| Compound | Space group | System | Functional | Remark | E_vac − E_F [eV] |
|---|---|---|---|---|---|
| Ga2PAs | - | (0001) film, about 13 Å thick, with Al for the outermost Ga | LDA | - | 3.83 |
| TiAuAl | - | (11-20) film, about 11 Å thick, with Ga for the outermost Al | HSE | doubtful | 4.50 |
| CuHf4P(1 0 1) surface | P4/mcc, No. 124 | 4.0 Å thick | HSE | - | 3.60 |
| VNb2Se4(0 1 0) surface | C2/m, No. 12 | 6.9 Å thick | GGA-PBEsol | not the ground state | 4.65 |
| Al5Ru6Ti(0 1 0) surface | Cmmm, No. 65 | 6.3 Å thick | GGA-PBEsol | - | 4.75 |
| Ga2Cu4ZrSc(11-20) surface | P-6m2, No. 187 | 8.3 Å thick | BEEF-vdW | - | 4.44 |
| GaCuPt2(1 0 0) surface | I4/mmm, No. 139 | 7.9 Å thick | r²SCAN | - | 4.96 |
| Al2Fe8Si(0 0 1) surface | C2/m, No. 12 | 15.8 Å thick | GGA-PBEsol | - | 4.23 |
| Ba8AuIn2 | C2/m | (001) surface, 7.6 Å film | vdW-DF2 | - | 1.07 |
| NiMoAs(10-10) surface | P-62m, No. 189 | 15.5 Å thick | HSE | - | 4.24 |
| GaNiSc2 | - | (110)-oriented film, thickness ≈ 9 Å, indices referred to the ordered cell | v2-sregTM | - | 3.82 |
| UBC(1 0 0) surface | Cmcm, No. 63 | 3.6 Å thick | PBEsol+SOC | - | 3.25 |
| CaSr6Ba2(1 0 0) surface | C2/m, No. 12 | 6.2 Å thick | LDA | - | 0.98 |
| Mg3Ir2PdIn3 | - | (10-10) film, about 13 Å thick (on the ordered crystal's own axes), with Al for the outermost In | r²SCAN | - | 4.02 |
| AlZn2Ba(11-20) surface | R-3m, No. 166 | 4.4 Å thick | r²SCAN | - | 3.32 |
| Cr3V(0 0 1) surface | Cmcm, No. 63 | 4.0 Å thick | LDA | - | 4.85 |
| SnSeTe(1 1 0) surface | C2/m, No. 12 | 15.1 Å thick | r²SCAN | - | 4.79 |
| Cu4Ni2Ca(1 0 1) surface | I4/mmm, No. 139 | 11.3 Å thick | GGA-PBEsol | - | 4.64 |
| LaAu2GaSn | P4/nmm | (100) surface, 6.8 Å film | LDA | - | 4.20 |
| FeCo2Al3 | P4/mmm | (101) surface, 10.7 Å film | r²SCAN | - | 4.30 |
| In5Pt(1 0 0) surface | P2_1/m, No. 11 | 4.2 Å thick | BEEF-vdW | - | 4.01 |
| W2Si3Ge | Amm2 | (010) surface, 6.9 Å film | r²SCAN | - | 4.33 |
| PdZr6Se2(10-10) surface | P-62m, No. 189 | 6.4 Å thick | HSE | - | 3.67 |
| Ta2WAl | P4/mmm | (110) surface, 4.7 Å film | HSE | doubtful | 4.98 |
| HfSn2Se6 | - | Sc substituting for Hf in a sheet, 1 in 4 | r²SCAN | - | 6.49 |
| Al3NiRh2Zr2Hf(0 1 0) surface | Amm2, No. 38 | 6.1 Å thick | r2SCAN+rVV10 | - | 3.73 |
| In4Hf3(1 1 0) surface | P4/mbm, No. 127 | 14.3 Å thick | N12 | - | 3.80 |
| Y4CuIn | P21/m | (010) surface, 7.0 Å film | GGA-PBEsol | - | 2.75 |
| WRuNi2 | I-4m2 | (100) surface, 3.7 Å film | GAM | - | 4.63 |
| ScZrIrAg | F-43m | (110) surface, 4.7 Å film | GGA-PBEsol | - | 3.73 |
| Ru2Ta(1 0 1) surface | I4_1/amd, No. 141 | 7.6 Å thick | r2SCAN+SOC | - | 4.36 |
| ZnIr6Ti5(0 0 1) surface | Immm, No. 71 | 6.2 Å thick | optPBE-vdW | - | 4.84 |